First-principles data

## MgCu4Sn (F-43m), r2SCAN structure
PBEsol + Boltzmann transport with a constant mean free path results
remark: the same calculation in r2SCAN missed its lab check; the mean Hall coefficient's sign depends on the scattering that is assumed
ordinary weak-field Hall coefficient at 295 K (negative if electron-like): 3.67 ×10⁻¹⁰ m³/C

## La$_4$Sb$_3$ (I$\bar{4}$3d, cubic), r2SCAN structure
HSE06 + Boltzmann transport with a constant relaxation time results
remark: the same calculation in r2SCAN missed its lab check on Hall coefficients for a constant mean free path; without dispersion, so weakly bound layers or chains may lie too far apart; the mean Hall coefficient's sign depends on the scattering that is assumed
ordinary weak-field Hall coefficient at 295 K (negative if electron-like): -0.797 ×10⁻¹⁰ m³/C

## La3TlC (Pm-3m), r2SCAN structure
PBEsol + Boltzmann transport with a constant relaxation time results
remark: the same calculation in r2SCAN missed its lab check on Hall coefficients for a constant mean free path
ordinary weak-field Hall coefficient at 295 K (negative if electron-like): 7.85 ×10⁻¹⁰ m³/C

## Ni$_3$Bi$_2$S$_2$ (C2/m, monoclinic), r2SCAN structure, axes c < b < a
r²SCAN + SOC + Boltzmann transport with a constant mean free path results
remark: the same calculation in r2SCAN missed its lab check
ordinary weak-field Hall coefficient at 295 K (negative if electron-like) (averaged over directions): -1.06 ×10⁻¹⁰ m³/C

## ε-TiH2 (I4/mmm)
PBEsol + Boltzmann transport with electron-phonon scattering results
remark: the same calculation in r2SCAN missed its lab check on Hall coefficients for a constant mean free path
ordinary weak-field Hall coefficient at 295 K (negative if electron-like) (field along a): -3.79 ×10⁻¹⁰ m³/C
ordinary weak-field Hall coefficient at 295 K (negative if electron-like) (field along c): -7.17 ×10⁻¹⁰ m³/C
ordinary weak-field Hall coefficient at 295 K (negative if electron-like) (averaged over directions): -4.91 ×10⁻¹⁰ m³/C
phonon-limited Hall mobility at 295 K (from the means over directions): 19 cm²/(V s)

## γ-molybdenum monocarbide, r2SCAN structure
HSE06 + Boltzmann transport with a constant relaxation time results
remark: the same calculation in r2SCAN missed its lab check on Hall coefficients for a constant mean free path
ordinary weak-field Hall coefficient at 295 K (negative if electron-like) (field along a): 7.04 ×10⁻¹⁰ m³/C
ordinary weak-field Hall coefficient at 295 K (negative if electron-like) (field along c): 10.4 ×10⁻¹⁰ m³/C
ordinary weak-field Hall coefficient at 295 K (negative if electron-like) (averaged over directions): 8.16 ×10⁻¹⁰ m³/C

## 4H-metallic silver
PBEsol + Boltzmann transport with electron-phonon scattering results
remark: the same calculation in r2SCAN missed its lab check on Hall coefficients for a constant mean free path
ordinary weak-field Hall coefficient at 295 K (negative if electron-like) (field along a): -0.933 ×10⁻¹⁰ m³/C
ordinary weak-field Hall coefficient at 295 K (negative if electron-like) (field along c): -0.579 ×10⁻¹⁰ m³/C
ordinary weak-field Hall coefficient at 295 K (negative if electron-like) (averaged over directions): -0.815 ×10⁻¹⁰ m³/C
phonon-limited Hall mobility at 295 K (from the means over directions): 45 cm²/(V s)

## MgZn2-type ScRe$_2$, r2SCAN structure
LAK + Boltzmann transport with a constant relaxation time results
remark: the same calculation in r2SCAN missed its lab check on Hall coefficients for a constant mean free path; the mean Hall coefficient's sign depends on the scattering that is assumed
ordinary weak-field Hall coefficient at 295 K (negative if electron-like) (field along a): -1.01 ×10⁻¹⁰ m³/C
ordinary weak-field Hall coefficient at 295 K (negative if electron-like) (field along c): 5.28 ×10⁻¹⁰ m³/C
ordinary weak-field Hall coefficient at 295 K (negative if electron-like) (averaged over directions): 1.09 ×10⁻¹⁰ m³/C

## La$_7$Ni$_{16}$ (I$\bar{4}$2m, tetragonal), r2SCAN structure
LAK + Boltzmann transport with a constant mean free path results
remark: the same calculation in r2SCAN missed its lab check
ordinary weak-field Hall coefficient at 295 K (negative if electron-like) (field along a): 4.45 ×10⁻¹⁰ m³/C
ordinary weak-field Hall coefficient at 295 K (negative if electron-like) (field along c): 5.24 ×10⁻¹⁰ m³/C
ordinary weak-field Hall coefficient at 295 K (negative if electron-like) (averaged over directions): 4.72 ×10⁻¹⁰ m³/C

## BaSb$_3$ (C2/m, monoclinic), r2SCAN structure, axes c < b < a
LAK + Boltzmann transport with a constant mean free path results
remark: the same calculation in r2SCAN missed its lab check; without dispersion, so weakly bound layers or chains may lie too far apart; its Fermi surface is small, so slight doping could change this greatly; the mean Hall coefficient's sign depends on the scattering that is assumed; so anisotropic that a polycrystal's value can lie far from the mean
ordinary weak-field Hall coefficient at 295 K (negative if electron-like) (averaged over directions): -23.4 ×10⁻¹⁰ m³/C

## C14 HfAl2 (P63/mmc), r2SCAN structure
r²SCAN + Boltzmann transport with a constant mean free path results
remark: this method missed its lab check; a component's sign depends on the scattering that is assumed; the bands' parts of the mean Hall coefficient nearly cancel, so unequal scattering could change even its sign
ordinary weak-field Hall coefficient at 295 K (negative if electron-like) (field along a): 11.1 ×10⁻¹⁰ m³/C
ordinary weak-field Hall coefficient at 295 K (negative if electron-like) (field along c): 2.23 ×10⁻¹⁰ m³/C
ordinary weak-field Hall coefficient at 295 K (negative if electron-like) (averaged over directions): 8.14 ×10⁻¹⁰ m³/C

## RhB (P63/mmc)
RPBE + Boltzmann transport with electron-phonon scattering results
remark: the same calculation in r2SCAN missed its lab check on Hall coefficients for a constant mean free path
ordinary weak-field Hall coefficient at 295 K (negative if electron-like) (field along a): 4.36 ×10⁻¹⁰ m³/C
ordinary weak-field Hall coefficient at 295 K (negative if electron-like) (field along c): -0.342 ×10⁻¹⁰ m³/C
ordinary weak-field Hall coefficient at 295 K (negative if electron-like) (averaged over directions): 2.79 ×10⁻¹⁰ m³/C
phonon-limited Hall mobility at 295 K (from the means over directions): 34 cm²/(V s)